First-principles data

Within DFT-PBEsol, the Cu solute atom at the (111) surface of cubic elemental rhodium in Fm-3m (stepped (332) slab, no reconstruction, step type: B (close-packed, triangular microfacet), terrace width: 12.3 Å, coverage: 1 Cu per 8.0 Å of step, adatom site: terrace hcp) (remark: not checked against measurements; on a coarse k-mesh) is found to have a site energy referenced to the most favourable on-terrace adatom site of 0.02 eV. The Sn solute atom at the (111) surface of cubic cobalt metal in Fm-3m (stepped (332) slab, no reconstruction, step type: B (close-packed, triangular microfacet), terrace width: 11.3 Å, coverage: 1 Sn per 7.3 Å of step, adatom site: terrace hcp) was studied in DFT-PBEsol (remark: not checked against measurements; on a coarse k-mesh), where its site energy referenced to the most favourable on-terrace adatom site equals 0.01 eV.